formula & case & theory & remark & result \\
\hline
bare, unpassivated amorphous Al$_{2}$O$_{3}$ & C atom (bonded to 2 C and N) of intact adsorbed aniline, 0.90 nm⁻² coverage & HSE06 ΔSCF on r2SCAN+rVV10 geometries & one small patch, and a learned potential made the glass & C 1s core ionization energy (relative to the vacuum level of the surface with no adsorbate, calibrated using one experimental peak) 292.23 eV \\
low-cristobalite SiO$_{2}$ (101) facet terminated by single silanols at 4.9/nm² & C atom (in C12H14Y; bonded to 3 H and C; one of 2 alike) of the adsorbed product of the step O-H* + Y(MeCp)3 → O-Y(MeCp)2* + MeCpH, 0.61 nm⁻² coverage & r2SCAN ΔSCF on r2SCAN+rVV10 geometries & its lab check passed, but had no case like this; the product may have lower forms & C 1s core ionization energy (relative to the vacuum level of the surface with no adsorbate, calibrated using one experimental peak) 290.02 eV \\
bare (101) surface of anatase TiO$_{2}$ & C atom (bonded to 3 H and Si; one of 3 alike) of intact adsorbed SiMe3(OMe), 0.86 nm⁻² coverage & r2SCAN ΔSCF on r2SCAN+rVV10 geometries & its lab check passed, but had no case like this & C 1s core ionization energy (relative to the vacuum level of the surface with no adsorbate, calibrated using one experimental peak) 290.03 eV \\
bare Al(111) & C atom (bonded to 3 H and N; one of 4 alike) of intact adsorbed Hf(NEtMe)4, coverage 0.69 per nm² & r2SCAN ΔSCF on r2SCAN+rVV10 geometries & its lab check passed, but had no case like this & C 1s core-level binding energy relative to E$_{F}$ (calibrated against one experimental peak) 285.79 eV \\
β-Si$_{3}$N$_{4}$(0001) slab with 6.0 F and 6.0 NH per nm² on its surface & C atom (in C2H5; bonded to 3 H and C) of reacted AlEt3 (split into C4H10AlF (with F from the slab, on F) and C2H5 (on Si)), 0.67 nm⁻² coverage & r2SCAN ΔSCF on r2SCAN+rVV10 geometries & its lab check passed, but had no case like this; other products may be lower & C 1s core ionization energy (relative to the vacuum level of the surface with no adsorbate, calibrated using one experimental peak) 290.23 eV \\
bare Co(0001) & C atom (bonded to 3 H and C; 3.4 Å above the adsorbate-free surface's top heavy atom) of intact adsorbed AlEt3, coverage 1.19 per nm² & RPBE ΔSCF on r2SCAN+rVV10 geometries & its lab check passed, but had no case like this; partly dissociated, with a bond stretched by over 18%; at best metastable, as a reacted form is lower & C 1s core-level binding energy relative to E$_{F}$ (calibrated against one experimental peak) 284.52 eV \\
Rh(111) (clean surface) & C atom (bonded to 3 H and C) of intact adsorbed Pt(MeCp)Me3, 1.01 nm⁻² coverage & PBEsol ΔSCF on r2SCAN+rVV10 geometries & its lab check passed, but had no case like this; partly dissociated, with a bond stretched by over 18% & C 1s core-level binding energy relative to E$_{F}$ (calibrated against one experimental peak) 283.97 eV \\
Ir(111) (clean surface) & C atom (bonded to 3 H and N; C-N 1.44 Å) of intact adsorbed Al(NMe2)3, 0.98 nm⁻² coverage & r2SCAN ΔSCF on r2SCAN+rVV10 geometries & its lab check passed, but had no case like this & C 1s core-level binding energy relative to E$_{F}$ (calibrated against one experimental peak) 284.66 eV \\
bare AlN(10-10) & C atom (in C4F3; bonded to F and C, and to Al of the surface) of reacted hexafluorobutadiene (split into 3 × F (on Al) and C4F3 (on Al and N)), coverage 1.08 per nm² & HSE06 ΔSCF on r2SCAN+rVV10 geometries & its lab check passed, but had no case like this; other products may be lower & C 1s core ionization energy (relative to the vacuum level of the surface with no adsorbate, calibrated using one experimental peak) 290.32 eV \\
TiN(111) with a complete NH monolayer at the would-be N positions & C atom (in C4H10AlO; bonded to H, O and 2 C) of the adsorbed product of the step N-H* + AlMe2(OiPr) → N-AlMe(OiPr)* + CH4, 1.08 nm⁻² coverage & r2SCAN ΔSCF on r2SCAN+rVV10 geometries & its lab check passed, but had no case like this; an idealized termination; the product may have lower forms; the hole is probably overscreened in this small cell & C 1s core-level binding energy relative to E$_{F}$ (calibrated against one experimental peak) 287.48 eV \\
hydroxylated monoclinic ZrO2(-111), with 4.5 bridging OH per nm² & C atom (in C11H19O2; bonded to 4 C; one of 2 alike) of reacted 2,2,6,6-tetramethyl-3,5-heptanedione (enol) (split into C11H19O2 (on Zr) and H (on O)), coverage 0.56 per nm² & PBEsol ΔSCF on r2SCAN+rVV10 geometries & its lab check passed, but had no case like this; other products may be lower & C 1s core ionization energy (relative to the vacuum level of the surface with no adsorbate, calibrated using one experimental peak) 290.24 eV \\
bare (11$\bar{2}$0) face of 4H-SiC & C atom (bonded to O and 2 C, and to C of the surface; one of 2 alike) of intact adsorbed acetylacetone (enol), 0.93 nm⁻² coverage & r2SCAN ΔSCF on r2SCAN+rVV10 geometries & at best metastable, as a reacted form is lower & C 1s core ionization energy (relative to the vacuum level of the surface with no adsorbate, calibrated using one experimental peak) 291.83 eV; C 1s relative binding energy (substrate line set to zero) 4.03 eV; C 1s core-level shift excluding final-state screening, relative to the same line of the substrate 3.21 eV; C 1s final-state shift vs. the substrate line 0.82 eV \\
hydroxylated (0001) surface of wurtzite ZnO with 5.6 bridging OH groups per nm² & C atom (in CHO2; bonded to H and 2 O) of the adsorbed product of the step OH* + HCOOH → O2CH* + H2O, 0.92 nm⁻² coverage & HSE06 ΔSCF on r2SCAN+rVV10 geometries & the slab has an unscreened polarization field; the slab's own field lowers the top's lines by roughly 0.2 eV against the substrate's; the product may have lower forms; less sure, as electrons probably drifted into a level that the hole pulls down & C 1s core ionization energy (relative to the vacuum level of the surface with no adsorbate, calibrated using one experimental peak) 292.22 eV \\
hydroxylated hexagonal La$_{2}$O$_{3}$(0001) surface at a coverage of 10.0 OH nm⁻² & C atom (in C4H12N2Zr; bonded to 3 H and N; one of 4 alike) of the adsorbed product of the step O-H* + O-Zr(NMe2)3* → (O)2Zr(NMe2)2* + HNMe2 (earlier: Zr(NMe2)4 binds at O-H and loses NMe2 as HNMe2), 0.83 nm⁻² coverage & PBEsol ΔSCF on r2SCAN+rVV10 geometries & its lab check passed, but had no case like this; one of several forms of this termination; the surface is metastable, as it has a lower form; the product may have lower forms; a little less sure, as it converged slowly & C 1s core ionization energy (relative to the vacuum level of the surface with no adsorbate, calibrated using one experimental peak) 289.09 eV \\
OH-terminated m-HfO$_{2}$($\bar{1}$11) (terminal OH: 2.3 nm⁻², bridging OH: 2.3 nm⁻²) & C atom (bonded to 3 H and O; C-O 1.43 Å; one of 3 alike) of intact adsorbed Ti(OMe)4, 0.76 nm⁻² coverage & r2SCAN ΔSCF on r2SCAN+rVV10 geometries & its lab check passed, but had no case like this; a bond of the surface opens & C 1s core ionization energy (relative to the vacuum level of the surface with no adsorbate, calibrated using one experimental peak) 291.83 eV \\
Ru(0001) (clean surface) & C atom (bonded to H, 2 C and Mo, and to Ru of the surface; C-C 1.47 Å, C-Mo 2.41 Å, C-surface Ru 2.25 Å) of intact adsorbed Mo(C6H6)2, 0.99 nm⁻² coverage & r2SCAN ΔSCF on r2SCAN+rVV10 geometries & its lab check passed, but had no case like this; partly dissociated, with a bond stretched by over 18%; at best metastable, as a reacted form is lower & C 1s core-level binding energy relative to E$_{F}$ (calibrated against one experimental peak) 284.31 eV \\
bare GaN(10-10) & C atom (bonded to H and 2 C; C-C 1.38 to 1.39 Å; one of 2 alike) of intact adsorbed pyridine, coverage 1.01 per nm² & PBEsol ΔSCF on r2SCAN+rVV10 geometries & its lab check passed, but had no case like this; less sure, as electrons probably drifted into a level that the hole pulls down & C 1s core ionization energy (relative to the vacuum level of the surface with no adsorbate, calibrated using one experimental peak) 291.06 eV \\
Pt(111) (clean surface) & C atom (bonded to 3 H and C) of intact adsorbed EtOH, 0.94 nm⁻² coverage & r2SCAN ΔSCF on r2SCAN+rVV10 geometries & - & C 1s core-level binding energy relative to E$_{F}$ (calibrated against one experimental peak) 284.06 eV \\
Pd(111) (clean surface) & C atom (in C6H14NSi; bonded to H, N and 2 C; one of 2 alike) of reacted SiH3(NiPr2) (split into C6H14NSi (on Pd) and 3 × H (on Pd)), 0.95 nm⁻² coverage & RPBE ΔSCF on r2SCAN+rVV10 geometries & its lab check passed, but had no case like this; other products may be lower; the hole is probably overscreened in this small cell; a charge-transfer final state, so the main line may lie higher & C 1s core-level binding energy relative to E$_{F}$ (calibrated against one experimental peak) 285.85 eV \\
pristine (010) facet of β-phase Ga$_{2}$O$_{3}$ & C atom (bonded to 3 H and Si; C-Si 1.88 Å) of intact adsorbed SiMe2(NMe2)2, 0.73 nm⁻² coverage & HSE06 ΔSCF on r2SCAN+rVV10 geometries & its lab check passed, but had no case like this; the surface is metastable, as it has a lower form; at best metastable, as a reacted form is lower & C 1s core ionization energy (relative to the vacuum level of the surface with no adsorbate, calibrated using one experimental peak) 291.13 eV \\
bare GaAs(110) surface & C atom (in C4H10Ga; bonded to 3 H and C; one of 2 alike) of reacted GaEt3 (split into C4H10Ga (on As) and C2H5 (on Ga)), 0.74 nm⁻² coverage & r2SCAN ΔSCF on r2SCAN+rVV10 geometries & its lab check passed, but had no case like this; other products may be lower & C 1s core ionization energy (relative to the vacuum level of the surface with no adsorbate, calibrated using one experimental peak) 289.47 eV \\
Cu(100) (clean surface) & C atom (bonded to O and 2 C, and to Cu of the surface; C-O 1.32 Å, C-C 1.39 to 1.52 Å, C-surface Cu 2.28 Å) of intact adsorbed hexafluoroacetylacetone (enol), 0.99 nm⁻² coverage & PBEsol ΔSCF on r2SCAN+rVV10 geometries & its lab check passed, but had no case like this & C 1s core-level binding energy relative to E$_{F}$ (calibrated against one experimental peak) 285.77 eV \\
distorted form of the adsorbate-free c-TaN(100) surface & C atom (bonded to H, N and 2 C; one of 2 alike) of intact adsorbed SiH3(NiPr2), 0.65 nm⁻² coverage & r2SCAN ΔSCF on r2SCAN+rVV10 geometries & its lab check passed, but had no case like this; the thin slab distorts; the surface is metastable, as it has a lower form; the slab is probably too thin, so it may be 0.4 eV off; at best metastable, as a reacted form is lower; the hole is probably overscreened in this small cell & C 1s core-level binding energy relative to E$_{F}$ (calibrated against one experimental peak) 286.62 eV \\
Ti(0001) (clean surface) & C atom (in CO; bonded to O, and to 3 Ti of the surface) of reacted Mo(CO)6 (split into C4MoO4 (on Ti), C (on Ti), O (on Ti) and CO (on Ti)), 0.84 nm⁻² coverage & r2SCAN ΔSCF on r2SCAN+rVV10 geometries & its lab check passed, but had no case like this; other products may be lower & C 1s core-level binding energy relative to E$_{F}$ (calibrated against one experimental peak) 283.62 eV \\